First-principles data

CaCd3F8 in Pm-3m by r2SCAN meta-GGA => formation energy -2.93 eV per atom
NiAlGe in No. 129 by HSE06 hybrid DFT (remark: doubtful: it includes the strain energy of another functional's geometry) => formation energy -0.40 eV per atom
Nb5Si in No. 65 by r2SCAN meta-GGA => formation energy -0.22 eV per atom
Ta2WB6 in No. 166 by AM05 => formation energy -0.53 eV per atom
TiIrCuAl in No. 216 by r2SCAN+rVV10 => formation energy -0.71 eV per atom
IrGe2 in No. 58 by r2SCAN meta-GGA => formation energy -0.23 eV per atom
Ag4TiTe4 in No. 121 by HSE06 hybrid DFT => formation energy -0.39 eV per atom
WTa2S5Te in No. 156 by r2SCAN+rVV10 => formation energy -0.96 eV per atom
ordered AlAs0.5Sb0.5 in No. 160 by PET-OMAD-S (machine-learned potential) => formation energy -0.24 eV per atom
RbNaMgSe2 in No. 119 by r2SCAN meta-GGA => formation energy -1.36 eV per atom
ordered Mg0.25Hg0.5Zn0.25Se in No. 111 by PET-OMat-S (machine-learned potential) => formation energy -0.57 eV per atom
NaLi3Sr2O4 in Cm by SevenNet-0 (machine-learned potential) => formation energy -2.05 eV per atom
Ge2BiSbTe5 in No. 8 by WC (remark: doubtful: it includes the strain energy of another functional's geometry) => formation energy -0.06 eV per atom
TiAgGa in No. 38 by DFT-LDA => formation energy -0.26 eV per atom
NaBaSF in No. 129 by r2SCAN+D3(BJ)-ATM => formation energy -2.70 eV per atom
Ag2SrSnCl6 in No. 146 by DFT (PBEsol) => formation energy -1.23 eV per atom
ZnGePAs in Cc by HSE06 hybrid DFT => formation energy -0.26 eV per atom
Sn5MgS4Te2 in P3m1 by HSE06 hybrid DFT => formation energy -0.34 eV per atom
CuInGe2O6 in No. 146 by HSE06 hybrid DFT => formation energy -1.31 eV per atom
Ba2La2O2Se2S in C2/m by DFT (PBEsol) => formation energy -2.55 eV per atom
Ti3NbC2N2 in No. 99 by SCAN => formation energy -1.41 eV per atom
ordered Mg0.25Hg0.75S0.5Te0.5 in No. 6 by r2SCAN meta-GGA => formation energy -0.43 eV per atom
SrZnHgAl2 in No. 63 by AM05 => formation energy -0.30 eV per atom
YPt3Ge in P4mm by AM05 => formation energy -0.89 eV per atom
ordered In0.8Ga0.2As in No. 44 by PET-OMAD-S+D3(BJ) (machine-learned potential) => formation energy -0.15 eV per atom
Zr2PdNiZn2In2 in P-4m2 by vdW-DF-cx => formation energy -0.38 eV per atom
Zr2CSb in No. 194 by r2SCAN meta-GGA => formation energy -0.94 eV per atom
MgCd2Zn3Te6 in No. 156 by DFT (PBEsol) => formation energy -0.45 eV per atom
Sc3GaAl2N6 in No. 164 by DFT-LDA => formation energy -1.73 eV per atom
SrCo2Pb2 in No. 139 by DFT-LDA => formation energy 0.03 eV per atom
LuCd2 in No. 191 by r2SCAN meta-GGA => formation energy -0.30 eV per atom
Cd3BiClI2 in Pm by r2SCAN+D4+SOC => formation energy -0.63 eV per atom